Simulation summary

| Formula | Symmetry | System | Method | Remark | WF [eV] |
|---|---|---|---|---|---|
| cubic SrCaAuAg | No. 216 | (110) facet, 5.2 Å slab | DFT (PBEsol) | - | 2.44 |
| Cu4Al | I4/m | (101) surface, 9.2 Å film | rev-vdW-DF2 | - | 4.64 |
| hexagonal Pt5Al | No. 189 | (10-10) facet, 16.6 Å slab | HSE12 | - | 5.26 |
| LuAgSn | - | thin (10-10)-oriented layer, thickness ≈ 8 Å, Cu substituted for the outermost Ag | DFT (PBEsol) | - | 4.55 |
| orthorhombic ScCuB | No. 63 | (100) facet, 5.1 Å slab | r2SCAN+D3(BJ)-ATM | - | 4.11 |
| Nb2VWC3 | R3m | (11-20) surface, 7.7 Å film | optB88-vdW | - | 4.06 |
| Mg2Sc3Pd4 | - | thin (0001)-oriented layer, roughly 9 angstroms thick, using the ordered phase's crystallographic axes | DFT (PBEsol) | - | 2.81 |
| tetragonal PrFeSi | No. 129 | (100) facet, 4.0 Å slab | PBEsol+SOC | doubtful | 3.24 |
| Ni2AuAgSn4 | C2/m | (010) surface, 8.2 Å film | HSE06 hybrid DFT | - | 4.57 |
| SrYPt2P2 | P-3m1 | (11-20) surface, 8.2 Å film | DFT-LDA | - | 3.91 |
| orthorhombic ZrTi3N2 | No. 38 | (010) facet, 6.9 Å slab | HSE06 hybrid DFT | - | 3.59 |
| BaPdP | P-6m2 | (11-20) surface, 6.2 Å film | r2SCAN meta-GGA | - | 2.84 |